DFT results

Compound & Space group & System & Functional & out-of-plane strain normal to (001) [%] \\
\hline
AgCuPS4 & I-4, #82 & biaxially strained by -1.5% in the (001) plane & r²SCAN & 2.279 \\